Calculated properties

Formula & Space group & Method & Result \\
\hline
EuIn$_4$ & C2/m & DFT-PBE & largest atomic moment 6.87 μB; magnetisation 0.58 T; size of the spin polarisation at Fermi level 15 %; lead of parallel spins over the best other order 0.0 meV per magnetic atom \\
Tl$_4$CuO$_2$I$_2$ & Fmmm & r2SCAN+rVV10 & largest atomic moment 0.56 μB; magnetisation 0.00 T; lead of parallel spins over the best other order -16.4 meV per magnetic atom \\